strontium monoxide (211) (Fm-3m, no. 225), 7.30 × 8.94 Å² cell, 15.8 Å slab cleaved along a stepped path by r2SCAN meta-GGA (remark: may depend on the slab's thickness; may be a surface state) → depth of the highest filled level below the vacuum level 3.46 eV
Ge(100)-(2×1) with one OH and one H on each dimer (OH all on the same side of the row) and adsorbed MoCl5, molecular adsorption, coverage 0.78 nm⁻² by RPBE-D3//r2SCAN+rVV10 (remark: not checked against measurements; a bond of the surface opens) → adsorption energy (negative if bound) -1.68 eV
NMe3 adsorbed on bare monoclinic HfO2(-111), coverage 0.76 per nm², intact by r2SCAN+rVV10 → net Bader charge on the adsorbate 0.06 e, vacuum level shift on adsorption -0.74 eV
fluorinated β-Ga2O3(010) with 2.9 terminal F and 8.7 μ-F per nm², etch step *GaF3 + *O + HF(g) + H2O(g) → *GaF3-F + *O-H + H2O(g) (HF splitting its H-F bond over GaF3 and O, with H2O as the proton's relay), simulation box with 1.37 nm² in-plane area by r2SCAN+rVV10 (remark: the saddle covers only a later part of the step; the surface is metastable, as it has a lower form) → Ga-F distance at the transition state (a bond that the reaction forms) 1.78 Å, O-H distance at the transition state (a bond that the reaction forms, shorter of two) 0.98 Å, O-H distance at the transition state (a bond that the reaction forms, longer of two) 1.19 Å, F-H distance at the transition state (a bond that the reaction breaks) 1.89 Å, O-H distance at the transition state (a bond that the reaction breaks) 1.26 Å
amorphous InGaO_x (In/Ga = 1/1), O atom (bonded to 2 In and 1 Ga at 1.81 to 2.17 Å), quenched sample no. 5, free of defects by r2SCAN with semicore states (remark: such values missed their lab check; a learned potential made the glass) → quadrupole coupling C_Q of ¹⁷O 5.04 MHz
SiH3Cl(ads) → SiH2Cl(ads) + H(ads) on NbSi2(10-12) (Si termination, Si precoverage 13.7 nm⁻²), slab area 1.53 × 10⁻¹⁴ cm² per cell by harmonic transition-state theory on optB88-vdW//rev-vdW-DF2 (remark: the same calculation in rev-vdW-DF2 missed its lab check on clean surfaces' barriers; the layer has a lower arrangement that the search missed) → log10 of the forward rate constant in s⁻¹ (200 °C) 4.9, log10 of the forward rate constant in s⁻¹ (300 °C) 6.0, log10 of the forward rate constant in s⁻¹ (400 °C) 6.8, log10 of the reaction probability per collision from the gas (300 °C) -5.0
ZnEt2 adsorbed on bare monoclinic WO3(001), molecular adsorption, coverage 0.92 nm⁻² by r2SCAN+rVV10 (remark: not checked against measurements; the gap nearly closes, so it's sensitive to the cell and method; at best metastable, as a reacted form is lower in r2SCAN+rVV10) → adsorption energy (negative if bound) -1.07 eV
monoclinic zirconium(IV) oxide, Ca on the Zr site next to F on the O site (CaZr–FO), charge 0, spin 1/2, on the O site with 3 Zr at a mean 2.09 Å, about C1 symmetry, nucleus: Zr with 7 O at 2.05 to 2.27 Å, 3.24 Å from the atom with the most spin by HSE06 hybrid DFT (remark: this charge is never the stable one; the isotropic part is numerically unsure by about 3 MHz; the isotropic part lacks core polarization) → principal ⁹¹Zr hyperfine value (smallest in size) 3.40 MHz, principal ⁹¹Zr hyperfine value (middle in size) 3.53 MHz, principal ⁹¹Zr hyperfine value (largest in size) 3.80 MHz